## monoclinic VTiTa2C4 (P2/m)
GGA-PBEsol results
shortest C nearest-neighbour distance: 2.131 angstrom
largest C–ligand distance in the first coordination shell: 2.202 angstrom

## monoclinic SiCO4 (P2)
GGA-PBEsol results
shortest C nearest-neighbour distance: 1.357 angstrom
largest C–ligand distance in the first coordination shell: 1.428 angstrom

## monoclinic Hf5C2N3 (C2/m)
GGA-PBE results
shortest C nearest-neighbour distance: 2.269 angstrom
largest C–ligand distance in the first coordination shell: 2.289 angstrom

## monoclinic Ti3Hf2B2C3 (Cm)
GGA-PBE results
shortest C nearest-neighbour distance: 2.134 angstrom
largest C–ligand distance in the first coordination shell: 2.337 angstrom

## PbGeCO6 (P2)
GGA-PBE results
shortest C nearest-neighbour distance: 1.394 angstrom
largest C–ligand distance in the first coordination shell: 1.402 angstrom

## monoclinic ZnAg2C4N4S4 (C2/c)
GGA-PBEsol results
shortest C nearest-neighbour distance: 1.176 angstrom
largest C–ligand distance in the first coordination shell: 1.178 angstrom

## monoclinic Si5C3Ge2 (Cm)
GGA-PBEsol results
shortest C nearest-neighbour distance: 1.878 angstrom
largest C–ligand distance in the first coordination shell: 1.922 angstrom

## Ge3Si2C (Cm)
GGA-PBEsol results
shortest C nearest-neighbour distance: 1.886 angstrom
largest C–ligand distance in the first coordination shell: 2.109 angstrom

## V3Hf2Ta3C8 (Pm)
GGA-PBE results
shortest C nearest-neighbour distance: 2.046 angstrom
largest C–ligand distance in the first coordination shell: 2.329 angstrom

## monoclinic ordered Ta1.5Nb0.5TiC3 (C2)
GGA-PBE results
shortest C nearest-neighbour distance: 2.180 angstrom
largest C–ligand distance in the first coordination shell: 2.252 angstrom

## AgAlB4C4 (P2/m)
GGA-PBE results
shortest C nearest-neighbour distance: 1.545 angstrom
largest C–ligand distance in the first coordination shell: 1.641 angstrom

## monoclinic Ge6SiC5 (Cm)
r²SCAN results
shortest C nearest-neighbour distance: 1.484 angstrom
largest C–ligand distance in the first coordination shell: 2.176 angstrom

## novgorodovaite (CaCH2O3Cl)
r²SCAN results
shortest C nearest-neighbour distance: 1.261 angstrom
largest C–ligand distance in the first coordination shell: 1.261 angstrom

## monoclinic Na2CO3 (C2/m)
GGA-PBEsol results
shortest C nearest-neighbour distance: 1.295 angstrom
largest C–ligand distance in the first coordination shell: 1.297 angstrom

## monoclinic Zr2CN (C2/m)
LDA results
shortest C nearest-neighbour distance: 2.261 angstrom
largest C–ligand distance in the first coordination shell: 2.327 angstrom